Ti2TaHfSi4 [Pmm2] / MACE-MPA-0 (machine-learned potential) / volume per atom: 15.6 A^3/atom
L12 Fe3Ge / SCAN / net spin moment: 1.93 μB/atom; vs measured: saturation moment per atom = 1.65 μB (cubic L1_2 (ε1), 0 K)
Heusler AlPt2Mn [Fm-3m], in the MnAu2Al lattice / DFT (LDA) / theoretical electronic band gap: 0.00 eV
WV2TaCN3 [P3m1] / DFT (PBE) / volume per atom: 9.8 A^3/atom
AlInZn3O6 [R3m], (0001) in-plane biaxial strain of +1% / DFT (r2SCAN) / theoretical direct gap Eg,dir: 1.863 eV
WSSe [R3m], -0.75% biaxial strain in the (0001) plane / PBE+D3(BJ) / volume per atom: 18.3 A^3/atom
ordered TiTa0.5Nb0.5Al6 [Pmmm], -1% uniaxial strain parallel to [100] / DFT (PBEsol) / theoretical electronic band gap: 0.00 eV
ordered InP0.2As0.8 [I-4m2] / PBE0 / theoretical direct gap Eg,dir: 0.830 eV